| Crystal | Space group | System | Method | Result |
|---|---|---|---|---|
| Zr5Po3Cl22 | #1 | - | HSE06+D3 | volume per atom 28.9 Å³ per atom |
| TaO4Cl | #6 | - | r2SCAN+rVV10 | mass density 5.40 g cm⁻³; formation energy ΔE_cp relative to the most competing phases 232 meV atom⁻¹; cohesive energy 5.15 eV/atom |
| ScZrSi4 | Amm2 | - | r2SCAN | solar absorptance α_s (flat surface) 44 %; localized surface plasmon resonance quality factor −ε_1/ε_2 at 633 nm 0.00; reflectivity at 633 nm 55 %; daylight transmittance at a film thickness of 10 nm 19 %; reflectance difference between polarizations at 633 nm 2 points; imaginary part of the interband dielectric function averaged over 800–2500 nm 29.1 |
| ScCuS2 | #156 | - | r2SCAN+D4 | net magnetic moment μ 0.00 μB/atom |
| RhNbScH2 | #129 | - | r2SCAN | volume per atom 11.4 Å³ per atom |
| L21 InPd2Sc | - | - | isotropic Eliashberg theory in PBEsol | superconducting critical temperature T_c from the isotropic Eliashberg equations 0.4 K |
| Li2MgGeO4 | Pmn21 | - | r2SCAN | ε(0) 5.9 |
| alpha-Mg3Bi2 | P-3m1 | - | r2SCAN+rVV10 | hole effective mass in the heaviest direction 1.05 m_e; splitting between the top two valence bands at the VBM 0.33 eV; minimum CB to CB+1 separation ΔE_min around the CBM 1.04 eV; minimum splitting between the top two valence bands near the VBM 0.22 eV; averaged effective mass of the heavier carrier type (electron or hole) 0.20 m_e; contrast between electron and hole directions 7.9 |
| SnLi2TeO6 | #34 | - | DD-r2SCANH with spin-orbit coupling | minimum direct energy gap less the fundamental gap with the dielectric-dependent hybrid DD-r²SCANH 0.00 eV |
| TeI2 | #12 | - | r2SCAN+rVV10 | average electron effective mass 0.41 m_e |
| CuBiO3 | #161 | - | r2SCAN | maximum local moment m_max 0.75 μ_B; μ_0M 0.00 T; energy of the lowest non-ferromagnetic order relative to the ferromagnetic state -116 meV per magnetic atom |
| ScZn3NaS5 | #160 | temperature: 300 | r2SCAN | four-phonon (4ph) share of scattering among the phonons responsible for heat transport at room temperature from the Peierls–Boltzmann equation in r2SCAN 10 %; MFP below which phonons contribute 50% of κ_lat at room temperature (r²SCAN, BTE) 27.0 nm |
| TlPbTeI | Cmc21 | - | HSE06 | calculated E_gap 1.68 eV |
| Li3(N3)2Cl | C2/m | - | r2SCAN+rVV10 | mass density 1.97 g cm⁻³; cohesive energy 4.07 eV/atom |
| Hg4Pd2MgNa3 | #127 | - | PBEsol | mass density 8.65 g cm⁻³; DOS at E_F 0.28 per eV per atom |
| TiCaN2 | #129 | - | a learned potential, harmonic, on a structure that the potential relaxed and DFT didn't | lowest Γ-point optical phonon frequency from a machine-learned potential (negative if imaginary) 144 cm-1; highest Γ-point phonon frequency without LO-TO splitting (machine-learning potential) 847 cm-1; minimum phonon frequency over cell-doubling q-points with a machine-learned interatomic potential (negative values denote imaginary frequencies) 88 cm-1; largest imaginary phonon frequency from a machine-learning potential (given as negative, 0 if none) -37 cm-1; phonon ω_max (MLIP) 873 cm-1 |
| ThLiCsTe3 | #63 | - | HSE06 | calculated smallest direct gap 2.41 eV |
| GaLaGeI | #164 | temperature: 300 | Boltzmann equation in PET-MAD, on a structure that the potential relaxed and DFT didn't | average phonon thermal conductivity at room temperature from Boltzmann transport with an ML potential 3.48 W/(m·K); largest eigenvalue of the κ_l tensor at room temperature (MLIP + BTE) 5.14 W/(m·K); smallest principal value of the MLIP-based BTE lattice thermal conductivity tensor at room temperature 0.16 W/(m·K); highest-to-lowest directional ratio of lattice thermal conductivity κ_l at room temperature obtained by solving the BTE with a machine learning potential (MLP) 31.42; mean phonon thermal conductivity κ_ph at room temperature for isotopically pure material (Boltzmann transport, machine-learned force field) 3.50 W/(m·K); average phonon linewidth as a percentage of frequency at room temperature from a BTE calculation with a machine learning potential (MLP) 1.3 % |
| Ir2KAs2 | #139 | - | r2SCAN+rVV10 | formation energy per atom -0.51 eV/atom |
| Tl3SbO4 | P63 | - | r2SCAN, averaged at 300 K | average hole effective mass 2.78 m_e |
| Ge2AsP | #62 | - | r2SCAN+D4 | mass density 4.46 g cm⁻³; formation energy ΔE_cp relative to the most competing phases 18 meV atom⁻¹ |
| TlBF4 | #141 | - | HSE06 | calculated smallest direct gap 7.22 eV; mass density 4.96 g cm⁻³; formation energy ΔE_cp relative to the most competing phases 8 meV atom⁻¹ |
| GaIn2NaF6 | #225 | - | r2SCAN+rVV10 | mass density 5.00 g cm⁻³; formation energy ΔE_cp relative to the most competing phases 36 meV atom⁻¹; cohesive energy 4.01 eV/atom |
| Rb2Te5 | #12 | - | r2SCAN+rVV10 | net magnetic moment μ 0.00 μB/atom |